Simulation summary

aqueous [Sr(C6H4O2)(OH)(H2O)6]⁻, distorted capped square antiprismatic, singlet, ligand bound by 2 phenolic O; ligand, in any protonation state: catecholate by ωB97M-V/SMD//B3LYP-D4 with no outer waters → lowest Wiberg bond order from Sr to the ligand's phenolic O 0.04, highest Wiberg bond order from Sr to the ligand's phenolic O 0.06, smallest Sr–O(water) Wiberg bond index (WBI) 0.04, maximum Sr–OH₂ Wiberg bond index 0.05, Sr–OH Wiberg bond index 0.04